Calculated properties

crystal & system & method & remark & average S-Al ICOHP for added S at an fcc hollow site bonded to 3 Al [eV] & mean sulfur–aluminum bond order from ICOBI for added sulfur bound to 3 aluminum atoms in a face-centered cubic hollow site \\
\hline
initially bare Al(111), after adsorbing 1.2 S per nm² & 0.83 nm² cell & r2SCAN+rVV10 & from a provisional projection & -4.36 & 0.63 \\